Calculated properties

| crystal | functional | remark | zero-frequency dielectric constant |
|---|---|---|---|
| glassy InSnZnOx (In:Sn:Zn = 40:37:23) | DFT-r2SCAN | a learned potential made the glass | 15.6 |